Computed values

compound & space group & experiment & functional & remark & bulk modulus B$_0$ [GPa] \\
\hline
SrRu$_2$GeP & I4mm, No. 107 & - & DFT (PBEsol) & - & 96 \\
MoWRh6Al4 & I4/mmm & - & PET-OMat-S (machine-learned potential) & - & 220 \\
Zr$_4$CuC$_2$N & R$\bar{3}$m, No. 166 & - & DFT (PBEsol) & - & 186 \\
ordered CdS$_{0.2}$Te$_{0.2}$Se$_{0.6}$ & Pm & - & Stillinger-Weber (force field) & - & 52 \\
La$_8$GeSe$_4$S$_3$ & R$\bar{3}$m, No. 166 & - & hybrid DFT (HSE06) & - & 75 \\
Ba$_2$Ca$_3$Ag$_2$ & C2/m, No. 12 & - & rev-vdW-DF2 & doubtful: it relaxed to a cell whose proportions differ from the given one's by over 8% & 20 \\
HfTiCu & I4mm, No. 107 & - & PET-OMat-S (machine-learned potential) & - & 115 \\
double perovskite CaHe$_2$ZrF$_6$ & - & - & PET-MAD-S 1.6+D3(BJ) (machine-learned potential) & - & 54 \\
Sc4GeBiTe2 & P2/m & - & DFT (r2SCAN) & - & 68 \\
HfSe$_5$ & Cmcm, No. 63 & - & SevenNet-l3i5+D3(BJ) (machine-learned potential) & - & 27 \\
HfZrTi$_6$Ge$_4$ & Amm2, No. 38 & - & DFT (PBEsol) & doubtful: it relaxed to a cell whose proportions differ from the given one's by over 8% & 136 \\
Al2InAs3 & Cmc21 & - & hybrid DFT (HSE06) & - & 70 \\
ordered In$_{0.5}$Ga$_{0.5}$Se & P4/mmm, No. 123 & - & DFT (r2SCAN) & - & 60 \\
Ti3Rh6SnGe2 & Immm & - & DFT (r2SCAN) & - & 213 \\
TaCo$_6$Al$_5$ & Cmmm, No. 65 & - & DFT (PBEsol) & - & 198 \\
CaAu$_2$Zn$_5$ & Immm, No. 71 & - & SevenNet-l3i5 (machine-learned potential) & - & 70 \\
K$_4$Cu$_2$SbBi & Amm2, No. 38 & - & DFT (r2SCAN) & - & 19 \\
wurtzite AlAs & P63mc & AlAs (F-43m): bulk modulus = 78.1 GPa & PET-OMat-S (machine-learned potential) & - & 67 \\
CsMo$_3$Te$_3$ & P6$_3$/m, No. 176 & - & DFT (PBEsol) & - & 27 \\
SrZnBiSb & I4/mmm, No. 139 & - & PET-OMat-S (machine-learned potential) & - & 38 \\
RuIr3S8 & R-3 & - & MACE-MPA-0 (machine-learned potential) & - & 192 \\
LaInAl & Pnma, No. 62 & - & SevenNet-0 (machine-learned potential) & - & 55 \\
Hf$_2$Ni$_2$AlSb & I$\bar{4}$2d, No. 122 & - & DFT (PBEsol) & - & 141 \\
Pb$_4$Hf$_3$TiO$_{12}$ & Pm, No. 6 & - & SevenNet-l3i5 (machine-learned potential) & - & 121 \\